Calculated properties

Fr$_2$Ni$_3$S$_4$ (Fmmm), (110) slab, 5.1 Å thick layer / hybrid DFT (HSE06) / largest local magnetic moment (spin contribution) 0.833 Bohr magnetons
VP$_2$S$_6$ (R3), 2D slab, 2L / r2SCAN+D3(BJ) / largest local magnetic moment (spin contribution) 1.363 Bohr magnetons